[r²SCAN] rocksalt RbF, vacancy-mediated fluorine self-diffusion, charge state +1: migration barrier (one hop, over the shortest distance, 3.99 Å) = 0.59 eV
[r²SCAN] U3TaC4 (P2/c): net spin moment (with spin-orbit coupling) = 2.13 μB per formula unit
[HSE] CaGa2O4 (P21/c), (001) surface, ending in 2 O over O, O, Ga, Ga, CaGa and Ga, from the bulk band edges: electron affinity = 3.54 eV
[r2SCAN+rVV10 with HSE06 band edges] Ba₂Sr₃As₄ (P2₁/c), selenium-on-arsenic substitution, Wyckoff site 4e at 0.4, 0.53, 0.68, growth conditions giving the lowest defect formation energy (remark: further charges may be stable): formation energy with Fermi level in mid gap = 0.20 eV
[r²SCAN] NiPt₃Si₄ (P2₁/m), Sb at infinite dilution (remark: it replaces Si; with a chemical potential of -0.37 eV for the replaced atom): heat of solution from its element = 0.92 eV
[r2SCAN+rVV10] EuSnP (P4/nmm), Eu_Sn + Sn_Eu antisite pair, charge: 0: energy to exchange two nearby atoms = 2.63 eV
[r²SCAN] Ba2Zr6O13 (C2/m), (100) surface, ending in half a plane of O over Ba: surface energy = 0.75 J/m²
[r2SCAN+rVV10] Ag₃CuIn₄Te₈ (P-4), neutral tellurium vacancy, 4h site at (0.24, 0.25, 0.13), Te-rich conditions: formation energy = 2.01 eV
[r²SCAN] Zr₀.₅La₀.₅Ge (Pnma), random mixed crystal: volume = 22.9 Å³ per atom
[r²SCAN] W2Fe5SiB2 (P4/mbm), neutral W vacancy, W-rich: formation energy = 2.83 eV
[r2SCAN with HSE06 band edges] Sc₂In₄O₉ (P-3c1), nitrogen-on-oxygen substitution, 12g site at (0.04, 0.36, 0.92), under growth conditions most favorable to the defect (remark: further charges may be stable): formation energy with Fermi level at valence band top (charge +3) = -0.58 eV, formation energy with Fermi level at valence band top (charge +1) = 1.85 eV, formation energy with Fermi level at valence band top (charge 0) = 3.05 eV, formation energy with Fermi level at valence band top (charge -1) = 5.22 eV
[r2SCAN with HSE06 band edges] SrSi₇N₁₀ (Pc), antisite silicon on the nitrogen sublattice, crystallographic site 2a located at 0.2, 0.16, 0.33 (remark: further charges may be stable): zero phonon line (hole capture at charge -1) = 3.06 eV, relaxation energy (hole capture at charge -1) = 0.70 eV, mean phonon energy (hole capture at charge -1) = 74 meV, classical barrier to nonradiative capture (hole capture at charge -1) = 2.00 eV, emission peak if radiative (hole capture at charge -1) = 2.36 eV, emission width at 300 K (hole capture at charge -1) = 0.57 eV
[HSE] zinc-blende AlAs (F-43m), C on As's site next to a vacancy of As: binding energy (positive if they attract) (Fermi level at the valence band's top) = 1.18 eV, binding energy (positive if they attract) (Fermi level at mid-gap) = 0.60 eV, binding energy (positive if they attract) (Fermi level at the conduction band's bottom) = -0.21 eV, binding energy (positive if they attract) (between neutral defects) = 1.98 eV
[r2SCAN+U] Sr2FeO4 (I4/mmm), neutral O vacancy, site 4c at 0 0.5 0, O-rich: formation energy = 1.76 eV
[r2SCAN+rVV10] SrBiS2F (P4/nmm), (112) surface, ending in S (out of SrS) over Bi, half a plane of F, S, Sr (out of SrS) and SrS, from the bulk band edges: electron affinity = 4.26 eV
[r²SCAN] Nb₃CrB₇ (010) (Cmcm), terminated by 2 B, with 2 Nb beneath: mean surface energy = 2.66 J/m², mean tensile surface stress averaged over directions = 4.1 N/m